Simulation summary

## amorphous-phase In$_{2}$O$_{3}$, H atom (neighbours In at 1.85 Å (which has 5 O), In at 2.02 Å (5 O); nearest O at 2.58 and 2.62 Å) at an O vacancy holding one H (charge +1; as H on metal; the missing O was bonded to 4 In; nearest metals In at 2.3 Å, In at 2.4 Å, In at 2.5 Å, In at 2.5 Å and In at 3.0 Å)
LAK on r2SCAN geometries results
remark: such values missed their lab check, which had only other elements; a learned potential made the glass
²H quadrupole coupling constant C_Q: 0.065 MHz
asymmetry η$_{Q}$ of the quadrupole coupling tensor: 0.11